[r2SCAN+rVV10] BaAgAuGeS4 in C2: root-mean-square displacement of silver atoms along a at 298 K = 0.200 Å, u_rms(Ag) along b at 298 K = 0.152 Å, u_rms,∥c(Ag, 298 K) = 0.144 Å, root-mean-square displacement of barium atoms along a at 298 K = 0.118 Å, u_rms(Ba) along b at 298 K = 0.109 Å, u_rms,∥c(Ba, 298 K) = 0.136 Å
[r2SCAN+rVV10] C12H10Cl2HgN4O2 in P2/c: Vzz at the Hg nucleus = -36.5 ×10²¹ V/m², Hg-site field-gradient asymmetry parameter = 0.23, Hg NQCC (absolute value) = 341 MHz, highest Hg NQR frequency = 172 MHz